SiH3SiH2 adsorbed on Mo(321) precovered with 6.3 I per nm² (1.11 nm² cell) was studied in rev-vdW-DF2 (remark: the layer rearranges into a higher form than its reference, and a lower one may exist; an adsorbate has partly split), where its shortest bond from adsorbate Si to surface Mo equals 2.47 Å, its shortest bond from adsorbate H to surface Mo equals 1.84 Å, its longest Si-H bond length within the adsorbate equals 1.69 Å and its Si-Si bond length within the adsorbate equals 2.82 Å.